Computed values

We ran r2SCAN-D4//ωB97X-D3(BJ) on the gas-phase dissociative electron attachment e⁻ + InH2(NiPr2) → InH(NiPr2)⁻ + H (remark: not checked against measurements) and found that its thermochemical threshold energy at 0 K is 1.28 eV.